With r2SCAN+rVV10, we obtain for YAsTe [P4/nmm, #129] a D_calc of 6.48 g/cm^3, an atomization energy per atom of 4.65 eV atom⁻¹ and a Fermi-level density of states of 0.316 per eV per atom.